DFT-LDA gives rhombohedral SrPbCl4 (R-3m) a lowest Γ-point phonon frequency excluding acoustic modes (imaginary reported as negative) of 50.60 cm⁻¹.
MACE-MPA-0 (machine-learned potential) predicts that SnSi7 (P-43m) (-1% biaxial strain in the (001) plane) has a lowest Γ-point phonon frequency excluding acoustic modes (imaginary reported as negative) of 103.5 cm⁻¹.
PET-OMAD-S (machine-learned potential) gives Au2GaBSi2 (P-6m2) a lowest Γ-point phonon frequency excluding acoustic modes (imaginary reported as negative) of -194.4 cm⁻¹.
MACE-MPA-0 (machine-learned potential) gives rhombohedral CdMnSSe (R3m) (remark: not the ground state) a lowest Γ-point phonon frequency excluding acoustic modes (imaginary reported as negative) of 72.37 cm⁻¹.
PET-MAD-S 1.6 (machine-learned potential) gives hexagonal NbMoN2 (P-6m2) a lowest Γ-point phonon frequency excluding acoustic modes (imaginary reported as negative) of 143.7 cm⁻¹.
MACE-MPA-0+D3(BJ) (machine-learned potential) predicts that beta-InSe (+1% biaxial strain in the (0001) plane) has a lowest Γ-point phonon frequency excluding acoustic modes (imaginary reported as negative) of 16.79 cm⁻¹.
Stillinger-Weber (force field) gives trigonal HgCd3S2Te2 (P3m1) a lowest Γ-point phonon frequency excluding acoustic modes (imaginary reported as negative) of 21.36 cm⁻¹.
DFT (PBE) predicts that α-alane (AlH3) (-1.6% biaxial strain in the (0001) plane) has a lowest Γ-point phonon frequency excluding acoustic modes (imaginary reported as negative) of 304.6 cm⁻¹.